First-principles data

Q: What does ωB97M-V//PBE0-D3(BJ) give for the gas-phase reaction SiH3(NsBu2) + H2O → SiH2(NsBu2)(OH) + H2 (remark: not checked against measurements; the barrier from the reactants' complex may be much higher)?
A: The one-step activation enthalpy at 298 K relative to the separated reactants is 131.3 kJ mol⁻¹, the ΔG^‡ at 298 K, 1 bar for one step, referenced to isolated reactants is 180 kJ mol⁻¹, the ΔG^‡ at 500 K, 1 bar for one step, referenced to isolated reactants is 214 kJ mol⁻¹ and the ΔG^‡ at 700 K, 1 bar for one step, referenced to isolated reactants is 248 kJ mol⁻¹.

Task: estimate the HSE06 on r²SCAN geometries result for an O atom (bonded to 1 In, 1 Ga and 1 Zn; 2.80 Å from the defect) at interstitial H (charge -1; as H on metal; nearest metals Ga at 1.7 Å, Zn at 1.8 Å, Zn at 2.6 Å, In at 3.0 Å and Ga at 3.1 Å) in InGaZnO$_4$ quenched into the amorphous state at 270 K ps⁻¹ (remark: such values missed their lab check; a learned potential made the glass; usually not the lowest form at this charge).
Answer: NQCC C_Q for ¹⁷O -3.53 MHz